When Br5 Na1 Pu1 Rb2 in Cmc21 is calculated with r²SCAN+U, the magnetic moment per atom is 0.7 Bohr magnetons per atom.